Calculated properties

Formula & Space group & Functional & Formation energy [eV per atom] \\
\hline
Ag$_2$Cu$_3$Al$_3$ & R32, no. 155 & DFT-LDA & -0.09 \\